First-principles data

Calculations on rutile TiO2 with 1 Zn for Ti and 1 O vacancy in 8 formula units (lowest arrangement found, stress-free, space group Cm, the ideal rutile cell's axes a ≤ b, single domain at 0 K and fixed strain) with DFT-LDA (remark: the same calculation in r2SCAN+rVV10 missed its lab check; the cell is polar, so this may be a frozen ferroelectric's response; undoped rutile TiO2 comes out much too soft) yield a smallest principal component of the static permittivity tensor of 50.9, a middle eigenvalue of ε_static of 60.3 and a maximum principal static relative permittivity of 80.7.